Calculations on hexagonal lanthanum palladium arsenide LaPdAs [P-6m2, no. 187] with r2SCAN yield an optical dielectric constant (real part, 633 nm) of 8.9 and an absorptive part ε_2 of the complex permittivity for 633 nm light of 26. With r2SCAN, we obtain for rhombohedral platinum silicide PtSi [R-3m, no. 166] an optical dielectric constant (real part, 633 nm) of -7.4 and an absorptive part ε_2 of the complex permittivity for 633 nm light of 14. With r2SCAN, we obtain for tetragonal palladium zinc phosphide Pd7ZnP2 [I4/mmm, no. 139] an optical dielectric constant (real part, 633 nm) of -7.1 and an absorptive part ε_2 of the complex permittivity for 633 nm light of 19. Calculations on tetragonal Ba2SrCaAg intermetallic [P4/mmm, no. 123] with r2SCAN yield an optical dielectric constant (real part, 633 nm) of -7.0 and an absorptive part ε_2 of the complex permittivity for 633 nm light of 5.4. Calculations on orthorhombic lutetium copper silicide Lu3Cu4Si4 [Immm, no. 71] with r2SCAN yield an optical dielectric constant (real part, 633 nm) of 8.1 and an absorptive part ε_2 of the complex permittivity for 633 nm light of 21. Calculations on monoclinic silver cadmium tin sulfide Ag2CdSnS4 [Pm, no. 6] with r2SCAN+rVV10 yield an optical dielectric constant (real part, 633 nm) of 7.3 and an absorptive part ε_2 of the complex permittivity for 633 nm light of 2.0. Calculations on orthorhombic Mg5Au6Al intermetallic [Immm, no. 71] with r2SCAN yield an optical dielectric constant (real part, 633 nm) of -32 and an absorptive part ε_2 of the complex permittivity for 633 nm light of 18. Calculations on TiWGe [Pnma] with r2SCAN yield an optical dielectric constant (real part, 633 nm) of 5.5 and an absorptive part ε_2 of the complex permittivity for 633 nm light of 24.